Within DFT (PBEsol), a Sr-for-Rb substitution (Sr<sub>Rb</sub>) (next to 3 Bi and 6 K) in hexagonal Rb<sub>2</sub>K<sub>4</sub>SbBi (No. 187) (12.5% Sr substitution) (remark: doubtful: the moment doesn't fit the electron count, so bands are partly filled on this k-mesh) is found to have a total magnetic moment per cell of 0.750 Bohr magnetons and a maximum local spin moment of 0.030 Bohr magnetons.